[DFT-r2SCAN] Ba24CrO40Si7 [#119] (remark: the magnetic order is undecided): largest atomic magnetic moment = 1.46 Bohr magnetons, saturation magnetization = 0.02 T, FM stabilisation energy against the most favourable competing order = 0.0 meV per magnetic atom